At the r2SCAN+rVV10//rev-vdW-DF2 level, the reaction Cu(acac)2* → Cu(acac)* + acac* on Al-terminated θ-CuAl2(001) precovered with 2.7 C2H5 per nm² (1.83 nm² cell, acac: acetylacetonate) (remark: the same calculation in rev-vdW-DF2 missed its lab check on clean surfaces' barriers; the surface itself rearranges; a bond is so stretched that an adsorbate may be little more than its pieces; it may split as it lands; the saddle has no imaginary mode on a rigid slab) shows an E_TS − E_IS, with the adsorbed reactant as initial state of 0.50 eV.

At the r2SCAN+rVV10//rev-vdW-DF2 level, the reaction Ni(CH2CHCH2)(Cp)* → Ni(CH2CCH2)(Cp)* + H* on Si-terminated NiSi2(111) (remark: the same calculation in rev-vdW-DF2 missed its lab check; only an estimate, as no saddle converged) shows an E_TS − E_IS, with the adsorbed reactant as initial state of 1.08 eV and an E_TS − E(gas-phase reactant) of -0.85 eV.

According to rev-vdW-DF2, the reaction MoCp(CO)* → Mo(CO)* + (Cp)* on Mo(321) (remark: this method missed its lab check; the barrier may be far too high, as the path may not begin at the reactant's lowest pose; DFT didn't follow the whole path) has an E_TS − E_IS, with the adsorbed reactant as initial state of 0.86 eV.

At the RPBE//rev-vdW-DF2 level, *CNC(CH₃)NCHO → *CHNC(CH₃)NC + *O over Ir(111) shows an E_TS − E_IS, with the adsorbed reactant as initial state of 1.27 eV.

According to r2SCAN+rVV10//rev-vdW-DF2, the dissociation of an adsorbed C6 chain into CCCCC* and C* on the Si-terminated TaSi₂(101̄2) surface (chain-C6: a chain of bare carbon atoms) (remark: the same calculation in rev-vdW-DF2 missed its lab check; the surface itself rearranges) has an E_TS − E_IS, with the adsorbed reactant as initial state of 1.98 eV.

At the RPBE//rev-vdW-DF2 level, the reaction AlHBr* → AlH* + Br* on Al/Sc-terminated Al3Sc(111) shows an E_TS − E_IS, with the adsorbed reactant as initial state of 0.35 eV.

According to rev-vdW-DF2, the reaction BBB* → B2* + B* on Si-terminated CoSi2(111) (remark: this method missed its lab check; a pose that displaces a surface atom is lower; the saddle has no imaginary mode on a rigid slab; the surface itself rearranges; a lower path, on which other bonds change too, may exist) has an E_TS − E_IS, with the adsorbed reactant as initial state of 0.81 eV.

At the optB88-vdW//rev-vdW-DF2 level, the bond-breaking step that turns adsorbed CH₃C(CH₃)NCCHN into adsorbed CH₃C(CH₂)NCCHN plus hydrogen adatom on Al/Co-terminated CoAl(110) (remark: the same calculation in rev-vdW-DF2 missed its lab check) shows an E_TS − E_IS, with the adsorbed reactant as initial state of 0.94 eV.

According to r2SCAN+rVV10//rev-vdW-DF2, CH₃C(O)₂CHC(CH₃)O* → CH₃C(CH)O* + CH₃C(O)O* on Co(0001) (remark: the same calculation in rev-vdW-DF2 missed its lab check) has an E_TS − E_IS, with the adsorbed reactant as initial state of 0.59 eV.

According to rev-vdW-DF2, the bond-breaking step that turns adsorbed PF₂ into adsorbed PF plus fluorine adatom on Al/Ir-terminated IrAl(110) (remark: this method missed its lab check; the saddle has no imaginary mode on a rigid slab; an earlier saddle may be higher) has an E_TS − E_IS, with the adsorbed reactant as initial state of 0.30 eV.

According to optB88-vdW//rev-vdW-DF2, the conversion of the SiClOC(CH₃)(CHC(CH₃)(O)) adsorbate to acetylacetonate and SiCl adspecies at the Si-terminated (011) face of IrSi (Miller indices for a unit cell with b < a < c) (acac: acetylacetonate) (remark: the same calculation in rev-vdW-DF2 missed its lab check) has an E_TS − E_IS, with the adsorbed reactant as initial state of 1.20 eV.

According to r2SCAN+rVV10//rev-vdW-DF2, the reaction cyclo[CH2CH2CH2CH2CH2CH2]* → cyclo[CH2CH2CH2CH2CH2CH]* + H* on Ru/Si-terminated CsCl-type RuSi(110) (remark: the same calculation in rev-vdW-DF2 missed its lab check) has an E_TS − E_IS, with the adsorbed reactant as initial state of 1.10 eV and an E_TS − E(gas-phase reactant) of 0.45 eV.